{"compound": "O vacancy decorated with 2 F atoms near the amorphous HfO2/amorphous InGaZnO4 interface", "system": "a-HfO2 side of interface 1, d = 5.7 Å", "method": "HISS", "remark": "one site in one model; shallow levels aren't counted; includes a wider rearrangement of the stack", "equilibrium trap charge state with E_F at E_v of a-InGaZnO4 [e]": 2, "equilibrium defect charge in the n-type limit, E_F = E_C of amorphous InGaZnO4 [e]": 0.00}
{"compound": "C replacing O near the interface of an amorphous SiO2 layer on amorphous InGaZnO4", "system": "a-InGaZnO4 side of interface 1, d = 4.0 Å", "method": "HISS", "remark": "one site in one model; shallow levels aren't counted; includes a wider rearrangement of the stack", "equilibrium trap charge state with E_F at E_v of a-InGaZnO4 [e]": 6, "equilibrium defect charge in the n-type limit, E_F = E_C of amorphous InGaZnO4 [e]": 4}